DFT results

PBE+D3(BJ) run on MoW2TaS8 [P3m1, no. 156] finished: density = 7.044 g/cm³, mean distance to the nearest neighbour = 2.420 Å, lattice constant a = 3.190 Å, lattice constant c = 24.10 Å, mean distance from the Ta site to its 6 nearest neighbours = 2.444 Å